First-principles data

Sn3Os4Ru4W12Ta4Ti3 (space group Cmmm) was studied in r²SCAN, where its incompressibility equals 272 GPa. Within r2SCAN+U, Mn2CoRbO6 (space group P-31m) is found to have an incompressibility of 71 GPa. MgCaLiNaP2 (space group P3m1) was studied in r²SCAN, where its incompressibility equals 52 GPa. Within r²SCAN, MoPt2O4 (space group C2/c) is found to have an incompressibility of 134 GPa. Within r2SCAN+rVV10, PdBiPr4Te3 (space group R3m) is found to have an incompressibility of 66 GPa. Ta3TiCu2O11 (space group Cc) was studied in r2SCAN+U, where its incompressibility equals 182 GPa. Within r²SCAN, nine-layer rhombohedral barium ruthenate is found to have an incompressibility of 120 GPa. Within r²SCAN, CaLu4Hf3N8 (space group R-3m) is found to have an incompressibility of 213 GPa. Within r2SCAN+rVV10, HgNa2SiS4 (space group I-4) is found to have an incompressibility of 34 GPa. Be2AcLaO5 (space group Cc) was studied in r²SCAN, where its incompressibility equals 145 GPa. P-gold(I) bromide was studied in r²SCAN, where its incompressibility equals 11 GPa. Within r²SCAN, La3Ga3Cr2O12 (space group Ia-3d) is found to have an incompressibility of 162 GPa. GaCuSi2N4 (space group Pc) was studied in r2SCAN+rVV10, where its incompressibility equals 228 GPa. ordered In0.25Al0.75Sb0.25As0.75 (space group R3m) was studied in r²SCAN, where its incompressibility equals 65 GPa. Within r²SCAN, Co2MnAl (space group Fm-3m) is found to have an incompressibility of 198 GPa. Within r²SCAN, In4NiPr (space group Cmcm) is found to have an incompressibility of 74 GPa.